Simulation summary

collision-limit rate theory on PBE0-D3(BJ)//ωB97X-D3(BJ) run on gas-phase ligand exchange Co(Me-amd)2 + Zn(C2H5)2 → Co(Me-amd)(C2H5) + Zn(Me-amd)(C2H5), Me-amd: N,N'-dimethylacetamidinate (remark: not checked against measurements; no saddle was found, and the real rate may be far lower; a ground state's spin is unsure) finished: log10 of an upper bound on the rate constant in cm³ molecule⁻¹ s⁻¹ (100 °C, high-pressure limit) = -16.7, log10 of an upper bound on the rate constant in cm³ molecule⁻¹ s⁻¹ (200 °C, high-pressure limit) = -14.9, log10 of an upper bound on the rate constant in cm³ molecule⁻¹ s⁻¹ (300 °C, high-pressure limit) = -13.7, log10 of an upper bound on the rate constant in cm³ molecule⁻¹ s⁻¹ (400 °C, high-pressure limit) = -12.9
r²SCAN on HSE06 geometries run on beta-Ga2O3, Fe-F pair (Fe_Ga–F_O), charge +1, spin 5/2, on the O site with 3 Ga at a mean 1.91 Å and the Ga site with 6 O at a mean 2.00 Å, about C1 symmetry, nucleus: O with 2 Ga at 1.84 to 1.85 Å and 1 Fe at 1.93 Å, 1.93 Å from the atom with the most spin (remark: in a test radical the isotropic part was over 25% off the all-electron value) finished: isotropic ¹⁷O hyperfine coupling a = -17.5 MHz, axial ¹⁷O hyperfine coupling b (A∥ = a + 2b) = 1.93 MHz
RPBE//rev-vdW-DF2 run on bond scission in CH3OH* to give CH3* and OH* on Rh(211) with a pre-existing CO adlayer of density 9.4 nm⁻², 1.07 nm² surface supercell (remark: not checked against measurements; the layer rearranges into a higher form than its reference, and a lower one may exist) finished: reaction energy (each species adsorbed separately) = 0.77 eV
r²SCAN+rVV10 run on fluorinated monoclinic HfO2(-111), with 18.3 F per nm², ligand transfer F* + CCl4 → Cl* + CFCl3, which hands Cl to a top Hf atom (originally bonded to 5 F and 3 O), 1.31 nm² cell (remark: the starting site has a lower form; the surface is metastable, as it has a lower form) finished: zero-point correction to the activation barrier (from the adsorbed state) = -0.01 eV, zero-point correction to the transition-state energy (relative to the separated reactants) = 0.01 eV, zero-point correction to the adsorption energy before reaction = 0.02 eV
r²SCAN+rVV10//rev-vdW-DF2 run on reaction Ru(CH2CHCHCH2)(PhEt)* → Ru(CH2CHCHCH)(PhEt)* + H* on Ru(0001) precovered with 7.5 CO per nm², 1.59 nm² cell, PhEt: ethylbenzene (remark: the same calculation in rev-vdW-DF2 missed its lab check on clean surfaces' barriers; an adsorbate's ring lies on the surface, and has nearly left its metal; an adsorbed state may be short-lived) finished: activation barrier from the adsorbed reactant = 0.54 eV
r²SCAN+rVV10 run on adsorbate-free Ir(111), band of the skeletal bend at C bonded to Co, Ir and O (mixed with the symmetric Co-C stretch of CH bonded to two C and Co; skeletal bend at Ir bonded to C, Co and 9 Ir; the 3rd highest in wavenumber of 3 such; one mode per cell) at the reacting site after the step CoCp(CO)2 → Co(C5H5)(CO)* + CO*, 1.0 nm² supercell (remark: not checked against measurements; the product may have lower forms) finished: infrared intensity (per cell, field normal to the surface) = 0.0 km/mol
PBEsol on rescaled r²SCAN geometries run on HfN [Fm-3m], free-standing 0.64 nm thick (110) film, 4 atomic layers (remark: not checked against measurements) finished: excess energy over the bulk crystal (0 K) = 0.692 eV/atom, excess energy per nominal surface area (0 K) = 3.12 J/m²
r²SCAN run on additional Ar atom in a-Ta36Si14N50, in one cell, at the highest saddle of the easiest endless path, with nearby atoms N 2.44, N 2.45, Ta 2.48, Ta 2.55, Si 2.59, N 2.63, Si 2.67, N 2.74, N 2.76, Ta 2.95, Ta 3.01 Å away (remark: a learned potential made the glass) finished: Bader charge of Ar = -0.17 e, rough partial volume of Ar = 15.6 Å³, largest displacement of a host atom (one of Si) = 0.95 Å
RPBE on r²SCAN geometries run on RhSi [Pnma], Re on Rh's site, rich limits set by the pure elements or spontaneous vacancies, ignoring other compounds (remark: not checked against measurements) finished: solution energy (Rh-rich, Re from bulk Re) = 1.58 eV, solution energy (Si-rich, Re from bulk Re) = 0.00 eV
DD-r²SCAN run on zinc-blende InP, P interstitial (P_i), N↑ − N↓ equivalent to 0 μB at q = +3 and 1 μB at q = +2 (remark: one charge is never the lowest (negative U); one vibration describes it poorly; such values missed their lab check) finished: Huang Rhys factor (charge +3, from the geometry of charge +2) = 27, effective phonon energy (charge +3, along the +3/+2 configuration coordinate) = 21 meV, Huang Rhys factor (charge +2, from the geometry of charge +3) = 43, effective phonon energy (charge +2, along the +3/+2 configuration coordinate) = 17 meV, emission width at 0 K (electron capture at charge +3) = 0.19 eV
r²SCAN on HSE06 geometries run on sapphire (Al2O3), La-C pair (La_Al–C_O), charge +1, spin 1/2, about C1 symmetry, nucleus: Al with 4 O at 1.75 to 2.14 Å and 1 C at 1.94 Å, 1.94 Å from the atom with the most spin (remark: this charge is never the stable one; the sign means little, as η is near 1) finished: quadrupole coupling eQVzz/h of ²⁷Al = -9.56 MHz
rev-vdW-DF2 run on Al(CH3CH(CH2)CH3)2(ads) + ZrI4(ads) → Al(CH3CH(CH2)CH3)2I(ads) + ZrI3(ads) on Al-terminated D0₂₃-ZrAl3(110) (remark: this method puts whole depositions too far uphill) finished: reaction energy (each species adsorbed separately) = 0.45 eV